When ZnSe (F-43m) is measured, a = 5.669 Å (300 K) and the density is 5.26 g/cm³ (cubic).
Task: estimate the GGA-PBEsol result for zinc-blende ZnSe in F-43m.
Answer: lattice parameter along the a axis 5.638 Å, density 5.350 g/cc, mean nearest-neighbor separation 2.441 Å and average distance from Se to its 4 nearest neighbors 2.441 Å

Task: estimate the r2SCAN meta-GGA result for Sb substituting for Si (site 4 of 6) in Ge2Si3 in Cm (1 in 18).
Answer: lattice parameter along the a axis 13.05 Å, cell parameter along the b axis 3.940 Å, unit-cell edge length c 9.604 Å, average distance from the impurity site to the 4 nearest atoms 2.600 Å and ΔV_atom/V_atom 1.766 %

Task: estimate the r2SCAN meta-GGA result for Al3CuAg in P3m1, No. 156.
Answer: lattice parameter along the a axis 4.221 Å, unit-cell edge length c 5.202 Å, density 5.222 g/cc, mean nearest-neighbor separation 2.503 Å and closest atom–atom distance 2.458 Å

Q: What does DFT-LDA give for C_B in Co3GdB2 in P6/mmm, No. 191 (1/12 substitution)?
A: The lattice parameter along the a axis is 4.922 Å, the unit-cell edge length c is 2.932 Å, the average distance from the impurity site to the 6 nearest atoms is 1.975 Å and the ΔV_atom/V_atom is -0.426 %.

Task: estimate the PBE+D3(BJ) result for Nb_W in MoWS2Se2 in P-6m2, No. 187 (1/4 substitution).
Answer: lattice parameter along the a axis 3.236 Å, unit-cell edge length c 12.29 Å, average distance from the impurity site to the 6 nearest atoms 2.450 Å and ΔV_atom/V_atom 0.330 %

Q: What does r²SCAN+D3(BJ) give for ZnGeCl6 in C2, No. 5?
A: The lattice parameter along the a axis is 6.054 Å, the cell parameter along the b axis is 10.46 Å, the unit-cell edge length c is 6.116 Å, the density is 3.176 g/cc, the mean nearest-neighbor separation is 2.322 Å and the lattice parameter β (conventional cell) is 108.8 deg.

Task: estimate the GGA-PBEsol result for Mn_Fe in iron palladium (FePd) in R-3m, No. 166 (1/16 substitution).
Answer: lattice parameter along the a axis 2.677 Å, unit-cell edge length c 12.86 Å, average distance from the impurity site to the 12 nearest atoms 2.689 Å and ΔV_atom/V_atom 0.497 %

Q: What does r2SCAN meta-GGA give for ZnCd2S3 in Imm2, No. 44?
A: The lattice parameter along the a axis is 4.013 Å, the cell parameter along the b axis is 12.12 Å and the unit-cell edge length c is 5.745 Å.